Formula; Theory; Remark; Thermochemical threshold at 0 K [eV]
the gas-phase dissociative ionization e⁻ + CoCp(CO)(N2) → CoCp(N2)⁺ + CO + 2 e⁻; B2GP-PLYP-D3(BJ)//ωB97X-D3(BJ); "not checked against measurements; a ground state's spin is unsure"; 9.34
electron-impact fragmentation of RuO2(OH) gas into the positive ion RuO2⁺ and the negative ion OH⁻; ωB97M-V//ωB97X-D3(BJ); not checked against measurements; 11.38